Calculated properties

gas-phase dissociation Co(acac)(C2H4) → Co(acac) + C2H4, acac: acetylacetonato
functional: r2SCAN-D4//ωB97X-D3(BJ)
remark: not checked against measurements
BDE(0 K): 2.02 eV

amorphous indium gallium zinc oxide with an atomic ratio of In:Ga:Zn = 3:2:1, O atom (neighbours Ga at 2.08 Å (which has 6 O), In at 2.12 Å (6 O), Ga at 2.19 Å (5 O), In at 2.28 Å (6 O); 3.9 Å from the defect) at interstitial H (charge -1; as H on metal; nearest metals Ga at 1.7 Å, Ga at 1.9 Å, Ga at 2.8 Å, Ga at 2.9 Å and In at 3.3 Å)
functional: LAK on r2SCAN geometries
remark: such values missed their lab check; a learned potential made the glass; usually not the lowest form at this charge
¹⁷O NMR quadrupolar coupling parameter C_Q: -1.73 MHz
quadrupolar asymmetry: 0.81

isolated Ga adatom on Ir(100)
functional: GGA-PBEsol
remark: the same calculation in r2SCAN+rVV10 missed its lab check on barriers
lowest-barrier direction's hop activation energy: 0.881 eV
exchange diffusion barrier with a surface atom: 1.634 eV

amorphous In-Ga oxide (In:Ga = 2:1), Ga atom (bonded to 4 O at 1.83 to 1.89 Å) (the lower in coupling of 2 such), defect-free, quenched sample 3
functional: r2SCAN meta-GGA
remark: such values missed their lab check; a learned potential made the glass
nuclear quadrupole coupling constant C_Q of ⁷¹Ga: -16.0 MHz
quadrupolar asymmetry: 0.45

HF bound to the Si-terminated (210) face of HfSi (unit cell with b < c < a)
functional: rev-vdW-DF2
remark: this method missed its lab check
adsorption energy (negative values indicate binding): -0.64 eV

amorphous indium gallium zinc oxide with an atomic ratio of In:Ga:Zn = 3:1:2, O atom (bonded to 3 In and 1 Ga; 3.10 Å from the defect) at an O vacancy (charge 0; the missing O was bonded to 1 In and 2 Zn; nearest metals Zn at 1.7 Å, Zn at 1.8 Å, In at 1.8 Å, In at 3.2 Å and Ga at 3.5 Å)
functional: r2SCAN meta-GGA
remark: not checked against measurements; a learned potential made the glass; with the core hole its sign may differ
initial-state O 1s core-level binding energy shift relative to the O average in the defect-free film: 0.32 eV
O 1s binding energy shift without final-state effects, relative to the same atom in the absence of the defect: -0.09 eV

zinc-blende GeSi, gold incorporated on the germanium sublattice, ordered model, charge +1, no free-carrier scattering, 1e20 defects/cm³
functional: PBEsol (partly with r2SCAN force constants) + T-matrix and Boltzmann transport
remark: the same calculation in r2SCAN missed its lab check on dopants that give free carriers; rough, as its electronic state depends on the k-points; the real, disordered material conducts heat much less well; the force constants are rough
relative reduction in κph (300 K): 81 %
thermal resistivity increment ΔW (300 K): 39 m K/kW

MgAl2O4 spinel (space group Fd-3m), Rh on Mg's site, with the pure elements as reservoirs
functional: HSE06 hybrid DFT
remark: a hybrid suits this metal reservoir poorly; not checked against measurements
formation energy with the Fermi level at midgap: 6.22 eV
defect charge state q (EF at midgap): 0.00 e
ΔEf(q = +3) with the Fermi energy at the VBM: 2.09 eV
ΔEf(q = +2) with the Fermi energy at the VBM: 2.69 eV
ΔEf(q = +1) with the Fermi energy at the VBM: 4.03 eV
ΔEf(q = 0) with the Fermi energy at the VBM: 6.22 eV